Simulation summary

crystal & symmetry & system & functional & remark & result & lab value \\
\hline
γ-lithium aluminate & - & (001)-oriented surface, 4.7 Å film & WC & - & electron affinity 2.65 eV & - \\
silica & Cc & (010)-oriented surface, 13.1 Å film & DFT (PBEsol) & - & surface energy 1.86 J/m² & SiO2 (phase not stated): mean surface energy 0.287 J/m² (surface free energy in vacuo) \\
Hf2Zr2CN3 & R3m & O substituting for N (next to 6 Zr), 1 in 12 & r2SCAN+rVV10 & - & density of states within about 0.4 eV of the Fermi level 0.258 states/eV per atom & - \\
TaMoS4 & P-6m2 & neutral Mo-on-Ta antisite, 24-atom cell, from the pure elements & DFT-LDA & doubtful: it includes the strain energy of another functional's geometry & defect formation energy 0.37 eV & - \\
MgSn3Zn2O6 & Pm & neutral oxygen interstitial, 24-atom cell & r2SCAN0 & - & calculated widest gap near the Fermi level 3.007 eV; calculated gap between filled and empty levels 3.007 eV & - \\
SnSiO4 & Cmmm & - & MACE-MPA-0 (machine-learned potential) & - & highest zone-centre vibration of the computed cell 815.9 cm⁻¹ & - \\
B4PN3 & P-43m & neutral phosphorus monovacancy, 64-atom cell, from the pure elements & DFT (PBE) & - & defect formation energy 3.42 eV & - \\
HfSn2 & - & (0001)-oriented slab, about 13 Å thick, with Sb for the outermost Sn & DFT (PBEsol) & - & mean distance to the nearest neighbour 2.936 Å; height between the outermost atoms 10.43 Å; distance from a replaced site to the nearest atom of the rest of the film 3.032 Å & - \\
LaYCl6 & P-6 & - & r2SCAN meta-GGA & doubtful: it includes the strain energy of another functional's geometry & energy of formation -2.69 eV per atom & - \\
CoNiSi4 & P4/mmm & - & DFT (PBEsol) & - & density of states within about 0.2 eV of the Fermi level 0.185 states/eV per atom & - \\
Hf3S2Se2Te2 & C2/m & two-dimensional crystal, 1 layer & vdW-DF2 & - & density of states within about 0.2 eV of the Fermi level 0.184 states/eV per atom & - \\
gallium antimonide & R3m & silicon substitutional on gallium, under -1.5% of biaxial strain in the (111) plane, 1 in 16 & DFT-LDA & doubtful: it includes the strain energy of another functional's geometry & substitution energy 1.32 eV & - \\